PON [I212121]
functional: r2SCAN+rVV10
theoretical density: 2.78 g/cm3
energy above the convex hull of competing phases: -57 meV atom⁻¹
energy of cohesion: 5.05 eV/atom

MgVS2 [R-3m, rhombohedral]
functional: r²SCAN
theoretical density: 3.43 g/cm3
energy above the convex hull of competing phases: 61 meV atom⁻¹
energy of cohesion: 4.51 eV/atom

Rb4Ra2SnAs4 [Cc, monoclinic]
functional: r2SCAN+rVV10
theoretical density: 4.83 g/cm3
energy above the convex hull of competing phases: -30 meV atom⁻¹
energy of cohesion: 2.83 eV/atom

rubidium lead trichloride (RbPbCl3) [Pnma, orthorhombic]
functional: r2SCAN+rVV10
theoretical density: 4.09 g/cm3
energy above the convex hull of competing phases: 27 meV atom⁻¹
energy of cohesion: 3.37 eV/atom

Sc2CBr2 [P-3m1, trigonal]
functional: r2SCAN+D4
theoretical density: 4.33 g/cm3

ScHf2TiTe2 [C2/m, monoclinic]
functional: r2SCAN+rVV10
theoretical density: 8.26 g/cm3
energy above the convex hull of competing phases: 79 meV atom⁻¹
energy of cohesion: 5.27 eV/atom
N(EF): 0.76 per eV per atom

1:2 ordered perovskite barium nickel niobate
functional: r2SCAN+U
theoretical density: 6.51 g/cm3
energy above the convex hull of competing phases: -48 meV atom⁻¹
expt.: density = 6.554 g/cm³ (1:2 ordered hexagonal perovskite, theoretical density from lattice parameters)

Ba4Pt2Sn [I-42d, tetragonal]
functional: r²SCAN
theoretical density: 6.91 g/cm3
energy above the convex hull of competing phases: 95 meV atom⁻¹
energy of cohesion: 4.00 eV/atom